RhAg3Zn4 (space group P4/mmm), neutral Zn-on-Rh antisite, 32-atom cell by r²SCAN => N(E) within ~0.4 eV of E_F 0.261 states/eV per atom
Pt5PdTe12 (space group C2/m), substitutional Cl on the Te site (ClTe) (site 1 of 4), 1 in 24 by HSE06+D3(BJ) => N(E) within ~0.4 eV of E_F 0.288 states/eV per atom
Mg9CdAu6 (space group P-31m), far pair by optB88-vdW => N(E) within ~0.4 eV of E_F 0.301 states/eV per atom
Hf2GeAs3 (space group P-4m2), neutral As vacancy (5-fold site), 24-atom cell by DFT-LDA => N(E) within ~0.4 eV of E_F 0.319 states/eV per atom
PtAgBi2 (space group P-3m1), substitutional Sb on the Bi site (SbBi), 1 in 18 by GGA-PBEsol => N(E) within ~0.4 eV of E_F 0.388 states/eV per atom
Sn2Ge7C3 (space group Cm), substitutional B on the C site (BC) (site 2 of 3), 1 in 9 by HSE03 => N(E) within ~0.4 eV of E_F 0.069 states/eV per atom
BaAg2GaSn (space group P4/nmm), substitutional Mg on the Sn site (MgSn), 12.5% Mg by r²SCAN => N(E) within ~0.4 eV of E_F 0.469 states/eV per atom
La3NiCu3 (space group P-1) by GGA-PBEsol => N(E) within ~0.4 eV of E_F 0.758 states/eV per atom
diplatinum silicide (Pt2Si) (space group P-62m) by BEEF-vdW (remark: doubtful) => N(E) within ~0.4 eV of E_F 0.243 states/eV per atom
Hf4CuGaC2 (space group P-6m2), neutral Hf vacancy (VHf) (site 1 of 2), 32-atom cell by HSE => N(E) within ~0.4 eV of E_F 0.414 states/eV per atom
MnCo2Al (space group Fm-3m) by r²SCAN => N(E) within ~0.4 eV of E_F 0.694 states/eV per atom, spin polarisation in the vicinity of the Fermi level 31.67 %, largest on-site spin moment 2.896 μB
TiIr2Cu (space group P4/mmm), neutral Ti vacancy, 32-atom cell by TM => N(E) within ~0.4 eV of E_F 0.847 states/eV per atom
Ta4AlS8 (space group F-43m), substitutional Br on the S site (BrS) (3-fold site), 3.12% Br by GGA-PBEsol => N(E) within ~0.4 eV of E_F 0.364 states/eV per atom
3R-TaSe2 (space group R3m), In substituting for Ta, 8.33% In by HSE06+D3(BJ) (remark: doubtful: the cells may differ in a second way, such as a distortion that only some of them made, so their differences needn't come from the stated change) => N(E) within ~0.4 eV of E_F 0.291 states/eV per atom
Ti3AlC (space group Pm-3m), substitutional Sc on the Ti site (ScTi), 1 in 24 by HISS => N(E) within ~0.4 eV of E_F 0.432 states/eV per atom
VSn2PtSe8 (space group P2/m), substitutional N on the Se site (N_Se) (next to 1 Pt and 2 Sn), 1 in 16 by r2SCAN+D3(BJ) => N(E) within ~0.4 eV of E_F 0.352 states/eV per atom, spin polarisation in the vicinity of the Fermi level 45.53 %, net μ_spin per cell 1.477 μB, largest on-site spin moment 1.637 μB